Computed values

| Crystal | System | Method | Remark | Result |
|---|---|---|---|---|
| nitrogen vacancy near the Si4O5N2/Si(001) interface | 3.4 Å deep in amorphous Si4O5N2 measured from interface 1, site bonded to 3 Si atoms, Fermi level at the VBM of Si, N2 molecules as reservoir | HISS | one site in one model; the defect moves or rebonds away from this site; includes a wider rearrangement of the stack; not checked against measurements | defect formation energy in charge state +1 2.62 eV |
| an O vacancy holding one H in amorphous In2O3 | mean over 4 sites with 3 In around the site, Fermi level at the conduction band minimum, against ½O2 and ½H2 | HSE06 | a learned potential made the glass; not checked against measurements; some of its traps are shallow in r2SCAN, and may ionise in a larger cell | formation energy in charge state -1 4.48 eV |
| H interstitial near the amorphous Al2O3/amorphous InGaZnO4 interface | d = 0.4 Å from interface 2 into a-InGaZnO4, bonding: 1 O (q = +1), 1 In (q = -1), EF = VBM of a-InGaZnO4, reference: molecular H2 | HSE06 | one site in one model; not checked against measurements | defect formation energy in charge state +1 -3.40 eV |
| Ti(NH2)CpCl3 adsorbed on N/Ti-terminated TiN(100) | - | RPBE//rev-vdW-DF2 | the same calculation in rev-vdW-DF2 missed its lab check | formation energy with Ti(s), CH4(g), HCl(g), NH3(g) and H2(g) as reference species 0.59 eV |